Relaxed structures from a DFT study of these cases:
- dimethylbis(methylcyclopentadienyl)hafnium adsorbed on a full inhibitor layer of butanethiol (bound by BuSH → C4H9S* + ½ H2; 6.1 per nm²) on bare Cu(111)
- the reaction Hf(MeCp)2Me2 → Hf(MeCp)2Me* + Me* (Hf(MeCp)2Me2 = dimethylbis(methylcyclopentadienyl)hafnium) at a full inhibitor layer of butanethiol (bound by BuSH → C4H9S* + ½ H2; 6.1 per nm²) on bare Cu(111)
- the reaction Hf(MeCp)2Me2 → C14H19Hf* + H* (by C-H scission; Hf(MeCp)2Me2 = dimethylbis(methylcyclopentadienyl)hafnium) at a full inhibitor layer of butanethiol (bound by BuSH → C4H9S* + ½ H2; 6.1 per nm²) on bare Cu(111)
- the reaction [C4H9S]* + Hf(MeCp)2Me2 → Me* + [C4H9S]Hf(MeCp)2Me (Hf(MeCp)2Me2 = dimethylbis(methylcyclopentadienyl)hafnium) at a full inhibitor layer of butanethiol (bound by BuSH → C4H9S* + ½ H2; 6.1 per nm²) on bare Cu(111)
- dimethylbis(methylcyclopentadienyl)hafnium adsorbed on a full inhibitor layer of butanethiol (bound by BuSH → C4H9S* + ½ H2; 6.1 per nm²), less one molecule per cell, on bare Cu(111)
- the reaction Hf(MeCp)2Me2 → C14H19Hf* + H* (by C-H scission; Hf(MeCp)2Me2 = dimethylbis(methylcyclopentadienyl)hafnium) at a full inhibitor layer of butanethiol (bound by BuSH → C4H9S* + ½ H2; 6.1 per nm²), less one molecule per cell, on bare Cu(111)
- the reaction Hf(MeCp)2Me2 → Hf(MeCp)2Me* + Me* (Hf(MeCp)2Me2 = dimethylbis(methylcyclopentadienyl)hafnium) at a full inhibitor layer of butanethiol (bound by BuSH → C4H9S* + ½ H2; 6.1 per nm²), less one molecule per cell, on bare Cu(111)
- the reaction [C4H9S]* + Hf(MeCp)2Me2 → Me* + [C4H9S]Hf(MeCp)2Me (Hf(MeCp)2Me2 = dimethylbis(methylcyclopentadienyl)hafnium) at a full inhibitor layer of butanethiol (bound by BuSH → C4H9S* + ½ H2; 6.1 per nm²), less one molecule per cell, on bare Cu(111)

They can include metastable forms and reference structures, such as a clean host or a free molecule. Learned potentials proposed many of the starting structures, and made any amorphous part.

A slab (C50Cu108H101HfS9), relaxed in r2SCAN+rVV10 with the first 54 atoms held:
269
Lattice="13.0813 0 0 -6.5407 11.3288 0 0 0 32.5" pbc="T T F"
Cu 2.907 0 6
Cu 7.267 0 6
Cu 11.628 0 6
Cu 0.727 1.259 6
Cu 5.087 1.259 6
Cu 9.448 1.259 6
Cu -1.454 2.518 6
Cu 2.907 2.518 6
Cu 7.267 2.518 6
Cu 0.727 3.776 6
Cu 5.087 3.776 6
Cu 9.448 3.776 6
Cu -1.454 5.035 6
Cu 2.907 5.035 6
Cu 7.267 5.035 6
Cu -3.634 6.294 6
Cu 0.727 6.294 6
Cu 5.087 6.294 6
Cu -1.454 7.553 6
Cu 2.907 7.553 6
Cu 7.267 7.553 6
Cu -3.634 8.811 6
Cu 0.727 8.811 6
Cu 5.087 8.811 6
Cu -5.814 10.07 6
Cu -1.453 10.07 6
Cu 2.907 10.07 6
Cu 1.454 0 8.056
Cu 5.814 0 8.056
Cu 10.174 0 8.056
Cu -0.727 1.259 8.056
Cu 3.634 1.259 8.056
Cu 7.994 1.259 8.056
Cu 1.454 2.518 8.056
Cu 5.814 2.518 8.056
Cu 10.174 2.518 8.056
Cu -0.727 3.776 8.056
Cu 3.634 3.776 8.056
Cu 7.994 3.776 8.056
Cu -2.907 5.035 8.056
Cu 1.454 5.035 8.056
Cu 5.814 5.035 8.056
Cu -0.727 6.294 8.056
Cu 3.634 6.294 8.056
Cu 7.994 6.294 8.056
Cu -2.907 7.553 8.056
Cu 1.454 7.553 8.056
Cu 5.814 7.553 8.056
Cu -5.087 8.811 8.056
Cu -0.727 8.811 8.056
Cu 3.634 8.811 8.056
Cu -2.907 10.07 8.056
Cu 1.454 10.07 8.056
Cu 5.814 10.07 8.056
Cu 2.17 1.249 10.126
Cu 6.534 1.256 10.13
Cu 10.891 1.254 10.133
Cu -0.001 2.514 10.101
Cu 4.365 2.521 10.096
Cu 8.722 2.52 10.088
Cu 2.18 3.761 10.094
Cu 6.543 3.772 10.098
Cu 10.906 3.76 10.099
Cu -0.022 5.025 10.136
Cu 4.352 5.031 10.134
Cu 8.71 5.039 10.139
Cu -2.197 6.31 10.123
Cu 2.175 6.292 10.086
Cu 6.545 6.303 10.095
Cu -0.013 7.528 10.098
Cu 4.368 7.536 10.096
Cu 8.693 7.53 10.111
Cu -2.202 8.802 10.123
Cu 2.174 8.803 10.108
Cu 6.52 8.777 10.118
Cu -4.367 10.064 10.089
Cu -0.008 10.079 10.096
Cu 4.367 10.062 10.101
Cu -2.176 11.3 10.101
Cu 2.187 11.306 10.097
Cu 6.545 11.298 10.096
Cu 0.739 1.226 12.143
Cu 5.096 1.238 12.139
Cu 9.448 1.257 12.141
Cu 2.915 2.561 12.135
Cu 7.274 2.57 12.134
Cu 0.731 3.719 12.145
Cu 9.45 3.737 12.133
Cu 2.907 5.032 12.14
Cu 7.274 5.071 12.127
Cu 0.736 6.351 12.147
Cu 5.115 6.357 12.114
Cu 2.924 7.505 12.132
Cu -3.642 8.8 12.114
Cu 0.744 8.805 12.09
Cu 7.247 10.04 12.125
Cu -3.631 11.26 12.13
Cu 5.091 11.283 12.129
Cu -1.453 2.562 12.166
Cu 5.093 3.724 12.154
Cu -1.451 5.054 12.155
Cu -3.664 6.379 12.18
Cu -1.422 7.542 12.189
Cu 5.089 8.811 12.16
Cu -1.421 10.071 12.185
Cu 2.917 10.106 12.162
Cu 0.734 11.264 12.151
S 7.79 8.454 13.621
S 7.912 1.247 13.903
S -0.73 1.28 13.919
S 3.548 1.262 13.892
S 1.375 5.043 13.908
S 10.104 5.003 13.904
S 5.791 5.062 13.872
S 3.506 8.781 13.943
S -1.4 8.81 14.07
H -3.979 10.004 14.933
H 0.66 7.93 15.01
H 0.658 9.702 15.006
H 5.471 8.025 15.137
H 9.668 0.234 15.2
H 5.322 0.372 15.242
H 9.767 2.003 15.236
H 5.373 2.143 15.196
H -1.125 4.217 15.223
H 3.207 5.91 15.21
C 0.051 8.816 15.217
C -4.822 9.347 15.161
H 5.298 9.795 15.176
H 1.18 0.829 15.319
C 9.088 1.152 15.328
C 4.717 1.279 15.327
H 0.805 2.551 15.263
H 7.426 3.974 15.259
H 3.137 4.141 15.274
C 2.541 5.055 15.346
H 7.618 5.734 15.275
H -1.317 5.974 15.334
C 4.767 8.846 15.296
C 0.37 1.555 15.384
C 6.891 4.923 15.354
C -1.85 5.02 15.374
H -5.678 9.968 15.44
H -3.624 7.769 15.96
C -4.471 8.386 16.28
H 7.767 7.707 16.462
H 7.595 0.336 16.632
C 8.309 1.167 16.63
C 3.941 1.325 16.628
H 9.897 3.906 16.638
H 5.319 4.204 16.63
C 6.071 5.002 16.628
C 1.754 5.134 16.641
H 5.511 5.945 16.642
H 1.152 6.05 16.643
C -0.483 8.822 16.641
C 4.058 8.757 16.631
H 3.253 0.475 16.665
H 12.113 0.46 16.654
C -0.426 1.413 16.666
H 7.705 2.08 16.68
H -1.195 2.192 16.707
H 3.311 2.223 16.652
H 1.037 4.307 16.68
C -2.63 4.852 16.665
H 9.698 5.642 16.742
H 3.497 7.817 16.679
H 3.308 9.553 16.688
H -1.121 7.94 16.788
H -1.142 9.689 16.766
H -3.274 9.788 17.381
H 1.267 7.999 17.599
C -4.12 9.12 17.57
H 1.221 9.743 17.578
C 0.595 8.856 17.718
H 9.823 0.174 17.796
H 5.507 0.423 17.796
H 9.917 1.915 17.843
H 5.509 2.17 17.844
H -0.951 4.119 17.801
H 3.382 5.899 17.826
H 5.73 8.048 17.8
C 4.991 8.859 17.833
H 5.565 9.792 17.77
H 1.203 0.684 17.862
C 9.209 1.08 17.858
C 4.848 1.296 17.856
C 0.452 1.479 17.913
H 1.017 2.419 17.914
H 7.501 3.963 17.859
H 3.221 4.161 17.876
C -1.727 4.886 17.896
C 6.932 4.899 17.884
C 2.643 5.092 17.88
H 7.68 5.699 17.872
H -1.191 5.843 17.926
H -4.962 9.759 17.867
H -2.937 7.521 18.42
C -3.772 8.167 18.701
H 8.457 7.522 18.938
C 4.22 8.813 19.146
C 0.002 8.862 19.12
H 7.739 0.245 19.222
H 3.423 0.362 19.191
H 12.195 0.403 19.244
C 8.43 1.09 19.166
C 4.06 1.25 19.158
C -0.346 1.353 19.204
H 10.092 3.708 19.216
H 5.363 4.184 19.206
C -2.493 4.682 19.197
C 6.119 4.974 19.17
C 1.855 5.204 19.179
H 5.594 5.931 19.25
H 1.291 6.14 19.219
H 3.473 9.611 19.187
H 7.836 2.004 19.263
H 3.408 2.123 19.26
H -1.085 2.154 19.292
H 1.136 4.385 19.277
H 9.815 5.441 19.319
H 3.684 7.864 19.253
H -0.583 7.957 19.311
H -0.673 9.712 19.256
H -3.484 8.69 19.618
H 0.773 8.924 19.891
H 9.098 1.033 20.029
H 4.721 1.22 20.028
H 2.515 5.175 20.049
H 4.877 8.932 20.008
H 0.303 1.402 20.081
H -1.829 4.738 20.064
H 6.756 4.865 20.051
H 7.319 8.723 20.739
H 8.403 6.438 20.891
H -3.586 10.368 21.249
H 1.954 0.469 21.514
C 7.069 9.041 21.74
H -1.306 9.477 21.68
C 8.688 6.313 21.938
H 9.191 5.345 22.035
C -4.192 10.892 21.987
Cu -2.893 7.581 22.213
H 5.252 7.821 22.237
H -0.447 8.073 22.331
H 7.693 6.115 22.444
C -1.358 8.679 22.429
C 5.989 8.552 22.535
C -5.311 10.037 22.482
H -3.53 11.196 22.798
H -1.336 9.151 23.417
Hf 8.043 7.854 23.631
C 7.118 10.148 23.734
C 6.021 9.252 23.764
H 7.982 4.204 24.224
H 9.739 4.402 24.177
H -5.664 10.81 24.534
H 5.344 9.104 24.592
C 8.849 4.558 24.787
H -2.322 6.786 24.915
C 8.708 5.988 25.189
C -3.341 6.947 25.235
C 7.511 6.617 25.645
H 8.942 3.925 25.673
C -3.865 8.169 25.735
H 6.558 6.129 25.785
H -3.305 9.075 25.91
C 7.841 7.951 26.025
H 7.161 8.675 26.445

A slab (C50Cu108H101HfS9, net moment 1 μB), relaxed in r2SCAN+rVV10 with the first 54 atoms held:
269
Lattice="13.0813 0 0 -6.5407 11.3288 0 0 0 32.5" pbc="T T F"
Cu 2.907 0 6
Cu 7.267 0 6
Cu 11.628 0 6
Cu 0.727 1.259 6
Cu 5.087 1.259 6
Cu 9.448 1.259 6
Cu -1.454 2.518 6
Cu 2.907 2.518 6
Cu 7.267 2.518 6
Cu 0.727 3.776 6
Cu 5.087 3.776 6
Cu 9.448 3.776 6
Cu -1.454 5.035 6
Cu 2.907 5.035 6
Cu 7.267 5.035 6
Cu -3.634 6.294 6
Cu 0.727 6.294 6
Cu 5.087 6.294 6
Cu -1.454 7.553 6
Cu 2.907 7.553 6
Cu 7.267 7.553 6
Cu -3.634 8.811 6
Cu 0.727 8.811 6
Cu 5.087 8.811 6
Cu -5.814 10.07 6
Cu -1.453 10.07 6
Cu 2.907 10.07 6
Cu 1.454 0 8.056
Cu 5.814 0 8.056
Cu 10.174 0 8.056
Cu -0.727 1.259 8.056
Cu 3.634 1.259 8.056
Cu 7.994 1.259 8.056
Cu 1.454 2.518 8.056
Cu 5.814 2.518 8.056
Cu 10.174 2.518 8.056
Cu -0.727 3.776 8.056
Cu 3.634 3.776 8.056
Cu 7.994 3.776 8.056
Cu -2.907 5.035 8.056
Cu 1.454 5.035 8.056
Cu 5.814 5.035 8.056
Cu -0.727 6.294 8.056
Cu 3.634 6.294 8.056
Cu 7.994 6.294 8.056
Cu -2.907 7.553 8.056
Cu 1.454 7.553 8.056
Cu 5.814 7.553 8.056
Cu -5.087 8.811 8.056
Cu -0.727 8.811 8.056
Cu 3.634 8.811 8.056
Cu -2.907 10.07 8.056
Cu 1.454 10.07 8.056
Cu 5.814 10.07 8.056
Cu 10.896 1.24 10.138
Cu 2.166 1.252 10.128
Cu 6.532 1.255 10.134
Cu -0.002 2.505 10.099
Cu 4.362 2.524 10.097
Cu 8.723 2.519 10.092
Cu 2.176 3.759 10.095
Cu 6.543 3.77 10.098
Cu 10.899 3.752 10.094
Cu -0.027 5.021 10.135
Cu 4.351 5.03 10.134
Cu -2.216 6.298 10.124
Cu 2.172 6.289 10.088
Cu 6.546 6.303 10.097
Cu -0.004 7.527 10.092
Cu 4.367 7.531 10.088
Cu 8.694 7.535 10.092
Cu -2.171 8.805 10.095
Cu 2.169 8.801 10.126
Cu 6.527 8.777 10.132
Cu -4.37 10.07 10.083
Cu 0.009 10.077 10.086
Cu 4.368 10.061 10.096
Cu -2.181 11.314 10.088
Cu 2.188 11.308 10.096
Cu 6.551 11.278 10.114
Cu 8.707 5.043 10.155
Cu -3.565 8.832 12.049
Cu 0.732 1.203 12.149
Cu 5.093 1.26 12.143
Cu 9.46 1.261 12.147
Cu 2.908 2.55 12.143
Cu 7.274 2.568 12.143
Cu 0.724 3.7 12.147
Cu 9.44 3.75 12.145
Cu -1.466 5.037 12.144
Cu 2.905 5.022 12.143
Cu 7.252 5.061 12.135
Cu 0.736 6.325 12.143
Cu 5.113 6.354 12.115
Cu -1.441 7.49 12.14
Cu 2.917 7.492 12.128
Cu 0.741 8.803 12.135
Cu 5.09 8.799 12.131
Cu -1.425 10.124 12.124
Cu 2.918 10.117 12.147
Cu -3.636 11.269 12.135
Cu 0.743 11.283 12.147
Cu -1.454 2.554 12.152
Cu 5.088 3.73 12.158
Cu 9.336 6.436 12.233
Cu 7.294 9.967 12.192
Cu 5.122 11.249 12.152
S 8.01 8.249 13.603
S 3.567 1.235 13.908
S 12.298 1.237 13.92
S 7.94 1.262 13.918
S 1.387 5.006 13.913
S 10.152 5.02 13.904
S 5.768 5.062 13.89
S -0.794 8.803 13.89
S 3.587 8.784 13.897
H -3.635 9.687 14.924
H -3.293 7.973 15.15
C -4.099 8.712 15.101
H 5.363 0.335 15.238
H 9.749 0.381 15.244
H 5.368 2.105 15.25
H 7.461 4.008 15.237
H 0.994 7.874 15.211
H 5.388 7.911 15.234
H 1.003 9.645 15.248
H 5.36 9.686 15.244
H 1.037 0.39 15.259
C 4.732 1.221 15.348
H 0.984 2.155 15.271
H 9.712 2.15 15.281
H -1.238 4.052 15.31
H 3.145 4.07 15.265
H -1.138 5.818 15.289
H 3.196 5.839 15.267
H 7.594 5.773 15.279
C 0.365 8.761 15.33
C 4.743 8.788 15.34
C 0.375 1.252 15.365
C 9.097 1.25 15.364
C 6.895 4.936 15.353
C -1.824 4.972 15.387
C 2.536 4.972 15.364
C -4.903 8.71 16.388
H 7.454 9.533 16.382
H 7.59 7.787 16.462
H 3.274 0.344 16.647
C 3.946 1.21 16.644
H 5.38 4.127 16.641
C 6.087 4.965 16.637
H -1.076 7.855 16.637
H 3.285 7.891 16.632
C -0.43 8.741 16.621
C 3.942 8.769 16.629
H -1.105 9.605 16.643
H 7.683 0.305 16.672
H 12.026 0.328 16.671
C -0.411 1.216 16.662
C 8.307 1.206 16.658
H -1.087 2.078 16.705
H 3.295 2.092 16.685
H 7.611 2.053 16.689
H 1.052 4.143 16.677
H 9.742 4.199 16.699
C -2.635 5.039 16.666
C 1.74 4.996 16.655
H -3.251 5.947 16.655
H 1.107 5.892 16.674
H 5.473 5.874 16.66
H 3.277 9.641 16.654
H -3.364 9.72 17.511
H -3.29 7.981 17.605
C -3.989 8.825 17.605
H 5.51 0.306 17.815
H 1.177 0.352 17.824
H 7.587 4.009 17.85
H 1.125 7.886 17.842
H 1.11 9.632 17.829
H 9.898 0.388 17.858
C 0.493 1.205 17.89
C 4.838 1.17 17.881
C 9.198 1.231 17.897
H 1.131 2.096 17.88
H 5.489 2.051 17.888
H 9.82 2.134 17.878
H -1.171 4.105 17.94
H 3.26 4.076 17.87
C 6.958 4.905 17.889
C -1.759 5.03 17.916
C 2.628 4.971 17.895
H -1.029 5.844 17.851
H 3.319 5.822 17.863
H 7.652 5.754 17.893
H 5.475 7.882 17.853
C 0.455 8.754 17.862
C 4.816 8.757 17.879
H 5.479 9.629 17.868
C -4.741 8.862 18.925
H 7.684 7.991 19.024
H -5.369 9.754 19.002
H 3.409 0.21 19.202
H 12.172 0.246 19.248
C -0.285 1.144 19.198
C 4.043 1.102 19.178
C 8.404 1.182 19.196
H 5.437 4.06 19.189
C 6.139 4.899 19.174
C 1.832 5.001 19.194
C -2.564 5.166 19.202
H -3.13 6.103 19.212
H -0.98 7.87 19.237
H 3.352 7.867 19.215
C 3.996 8.749 19.163
C -0.349 8.76 19.153
H -1.013 9.629 19.2
H 3.348 9.629 19.223
H 7.791 0.277 19.251
H -0.949 2.007 19.303
H 3.386 1.971 19.287
H 7.727 2.037 19.277
H 1.159 4.141 19.263
H 9.798 4.349 19.31
H 5.55 5.817 19.272
H 1.216 5.903 19.26
H -4.053 8.858 19.778
H 0.294 8.792 20.034
H 4.635 8.751 20.049
H 0.385 1.129 20.061
H 4.699 1.065 20.051
H 9.062 1.192 20.067
H 6.779 4.818 20.055
H 2.49 4.982 20.065
H -1.916 5.164 20.083
H 8.09 6.724 20.844
H 6.791 9.073 21.098
H -4.053 10.598 21.432
H -1.652 9.67 21.677
H 8.808 5.537 21.941
C 8.329 6.521 21.891
H 1.712 0.694 22.134
C 6.673 9.301 22.147
Cu -3.258 7.775 22.2
H 7.308 6.328 22.334
H -0.805 8.256 22.317
C -1.714 8.863 22.416
C -4.459 11.015 22.352
H 4.835 8.152 22.726
C -5.567 10.173 22.89
C 5.655 8.794 23.008
H -3.638 11.105 23.063
H -1.686 9.328 23.408
Hf 7.746 7.839 23.802
H -2.326 5.424 23.917
C 7.027 10.181 24.218
C 5.876 9.355 24.288
H 8.153 4.763 24.494
H -1.714 6.957 24.539
C -2.321 6.086 24.784
C 8.207 5.703 25.024
H -5.623 10.741 25.035
C -3.705 6.477 25.185
H 5.282 9.167 25.169
H -1.834 5.551 25.606
C 7.115 6.37 25.639
H 6.103 6.003 25.714
C -4.072 7.657 25.89
C 7.623 7.57 26.203
H -3.393 8.439 26.195
H 7.057 8.298 26.761

A slab (C46Cu108H92HfS8), relaxed in r2SCAN+rVV10 with the first 54 atoms held:
255
Lattice="13.0813 0 0 -6.5407 11.3288 0 0 0 32.5" pbc="T T F"
Cu 2.907 0 6
Cu 7.267 0 6
Cu 11.628 0 6
Cu 0.727 1.259 6
Cu 5.087 1.259 6
Cu 9.448 1.259 6
Cu -1.454 2.518 6
Cu 2.907 2.518 6
Cu 7.267 2.518 6
Cu 0.727 3.776 6
Cu 5.087 3.776 6
Cu 9.448 3.776 6
Cu -1.454 5.035 6
Cu 2.907 5.035 6
Cu 7.267 5.035 6
Cu -3.634 6.294 6
Cu 0.727 6.294 6
Cu 5.087 6.294 6
Cu -1.454 7.553 6
Cu 2.907 7.553 6
Cu 7.267 7.553 6
Cu -3.634 8.811 6
Cu 0.727 8.811 6
Cu 5.087 8.811 6
Cu -5.814 10.07 6
Cu -1.453 10.07 6
Cu 2.907 10.07 6
Cu 1.454 0 8.056
Cu 5.814 0 8.056
Cu 10.174 0 8.056
Cu -0.727 1.259 8.056
Cu 3.634 1.259 8.056
Cu 7.994 1.259 8.056
Cu 1.454 2.518 8.056
Cu 5.814 2.518 8.056
Cu 10.174 2.518 8.056
Cu -0.727 3.776 8.056
Cu 3.634 3.776 8.056
Cu 7.994 3.776 8.056
Cu -2.907 5.035 8.056
Cu 1.454 5.035 8.056
Cu 5.814 5.035 8.056
Cu -0.727 6.294 8.056
Cu 3.634 6.294 8.056
Cu 7.994 6.294 8.056
Cu -2.907 7.553 8.056
Cu 1.454 7.553 8.056
Cu 5.814 7.553 8.056
Cu -5.087 8.811 8.056
Cu -0.727 8.811 8.056
Cu 3.634 8.811 8.056
Cu -2.907 10.07 8.056
Cu 1.454 10.07 8.056
Cu 5.814 10.07 8.056
Cu 2.168 1.25 10.139
Cu 6.526 1.241 10.131
Cu 10.885 1.244 10.137
Cu -0.012 2.503 10.075
Cu 4.357 2.527 10.118
Cu 8.717 2.517 10.102
Cu 2.182 3.749 10.09
Cu 6.519 3.744 10.107
Cu 10.894 3.752 10.107
Cu -0.04 5.024 10.092
Cu 4.356 5.024 10.107
Cu 8.722 5.02 10.101
Cu -2.185 6.298 10.097
Cu 2.18 6.297 10.09
Cu 6.519 6.303 10.108
Cu -0.01 7.542 10.08
Cu 4.357 7.519 10.116
Cu 8.716 7.534 10.091
Cu -2.192 8.802 10.137
Cu 2.169 8.798 10.14
Cu 6.53 8.805 10.134
Cu -4.36 10.066 10.095
Cu 0.001 10.061 10.095
Cu 4.36 10.059 10.093
Cu -2.18 11.318 10.093
Cu 2.183 11.308 10.096
Cu 6.543 11.31 10.1
Cu 5.085 1.288 12.146
Cu 9.447 1.253 12.149
Cu -1.437 2.558 12.149
Cu 0.722 3.8 12.086
Cu 2.862 5.026 12.096
Cu 7.288 5.025 12.059
Cu -3.618 6.306 12.136
Cu 0.727 6.251 12.094
Cu -3.621 8.79 12.146
Cu 5.099 8.761 12.14
Cu -5.804 10.111 12.146
Cu -1.449 10.132 12.136
Cu 2.909 10.098 12.144
Cu 5.09 11.243 12.138
Cu -3.634 11.275 12.136
Cu 0.735 11.257 12.131
Cu 0.719 1.284 12.153
Cu 2.87 2.603 12.186
Cu 7.26 2.577 12.151
Cu 9.457 3.74 12.18
Cu 5.084 3.789 12.225
Cu -1.438 5.04 12.16
Cu 5.089 6.266 12.224
Cu 2.875 7.448 12.183
Cu -1.431 7.492 12.162
Cu 7.274 7.471 12.158
Cu 0.723 8.763 12.157
S 12.253 1.192 13.909
S 3.556 1.258 13.889
S 7.892 1.268 13.894
S 3.593 8.796 13.885
S 7.956 8.78 13.903
S -0.817 8.885 13.915
S 10.196 4.928 13.993
S 5.064 5.029 14.154
H 7.247 4.1 14.628
H 7.299 5.867 14.552
H -0.853 3.823 14.712
C 6.733 5.014 14.942
H 1.375 4.218 15.148
H -0.602 6.363 15.061
H 0.96 0.276 15.238
H 5.44 0.6 15.23
H 9.54 2.385 15.224
C -1.572 4.463 15.224
H 5.444 9.574 15.208
H 0.99 9.877 15.165
H 9.745 0.627 15.289
H 0.98 2.041 15.257
H 5.139 2.35 15.313
H -3.477 7.736 15.306
H 5.218 7.815 15.344
H 0.997 8.114 15.3
C 0.36 9.001 15.34
H -3.294 9.497 15.286
C 0.335 1.166 15.35
C 4.67 1.363 15.361
C 9.014 1.436 15.355
H 1.882 5.88 15.356
C -4.018 8.684 15.384
C 4.706 8.782 15.362
C 1.542 4.994 15.902
C -0.918 5.674 15.852
H -2.085 3.869 15.987
H 2.372 4.662 16.532
C 6.677 5.084 16.456
H -1.667 6.202 16.452
H 3.339 9.928 16.55
H 3.343 0.205 16.586
C 3.874 1.164 16.636
C 8.215 1.387 16.643
H 7.448 2.17 16.635
H 8.634 5.956 16.611
C 3.899 8.987 16.628
C -0.414 9.088 16.642
H -1.015 10.004 16.646
H 12.018 0.266 16.705
H 7.675 0.435 16.693
C -0.445 1.169 16.651
H 3.101 1.937 16.705
H -1.143 2.013 16.658
H 8.63 4.216 16.658
C 0.287 5.288 16.717
H 7.477 8.018 16.676
H 3.149 8.192 16.712
H -1.125 8.259 16.697
C -4.828 8.791 16.662
H -5.356 9.753 16.674
H 6.131 5.98 16.779
H 6.116 4.23 16.858
C 8.094 5.098 17.026
H 0.026 4.426 17.344
H 0.496 6.105 17.417
H 1.188 0.435 17.848
H 5.566 0.472 17.776
H 9.917 0.815 17.83
H 1.054 2.179 17.807
H 1.115 8.153 17.828
H -3.136 9.39 17.848
H 5.573 9.743 17.755
H 1.191 9.897 17.835
C 4.748 1.191 17.887
C 0.464 1.257 17.872
C 9.097 1.54 17.879
H 9.573 2.528 17.867
H -3.492 7.68 17.934
C -3.96 8.671 17.911
C 4.764 9.017 17.885
C 0.493 9.055 17.868
H 5.227 2.172 17.977
H 5.251 8.044 18.016
C 8.129 5.136 18.545
H 3.498 3.747 18.57
H 3.322 6.408 18.623
H 9.155 5.167 18.924
H 7.599 6.012 18.926
H 7.637 4.258 18.969
H 3.461 10.337 19.009
C 3.959 0.872 19.15
C 3.959 9.373 19.128
H -3.067 11.225 19.07
H 7.893 0.354 19.245
C -0.307 1.235 19.184
C 8.323 1.358 19.178
H -0.992 2.085 19.247
H 7.495 2.069 19.245
C 4.064 4.399 19.217
C 3.969 5.807 19.247
H -0.956 8.209 19.236
C -4.746 8.901 19.197
C -0.291 9.075 19.171
H -5.172 9.908 19.224
H -0.912 9.971 19.248
H 12.182 0.321 19.276
H 3.172 1.609 19.33
H 7.505 8.195 19.28
H 3.182 8.629 19.324
H 1.382 3.628 19.664
H 0.822 5.288 19.712
H 4.599 0.847 20.034
H 0.365 1.291 20.043
H 0.371 9.056 20.04
H 4.593 9.442 20.016
H 8.964 1.505 20.05
H -4.114 8.781 20.08
C 5.003 4.004 20.194
C 4.865 6.278 20.234
C 1.2 4.471 20.338
H 5.292 2.992 20.43
H 5.027 7.311 20.504
C 5.503 5.167 20.835
H 0.389 4.182 21.015
H -0.161 6.881 21.115
H 7.561 5.107 21.405
Hf 3.068 4.999 21.453
H 2.439 8.083 21.558
H 3.277 2.211 21.701
C 6.577 5.207 21.874
C -0.092 6.675 22.182
C 2.442 7.266 22.266
H -0.699 5.796 22.396
H 6.572 6.151 22.421
C 3.344 3.007 22.452
H 6.474 4.393 22.594
C 1.318 6.478 22.627
H -0.535 7.523 22.712
H 4.314 2.882 22.949
C 3.554 6.842 23.043
H 4.544 7.268 23.015
H 2.574 2.816 23.205
C 1.763 5.536 23.581
C 3.135 5.763 23.846
H 1.151 4.765 24.024
H 3.752 5.194 24.525
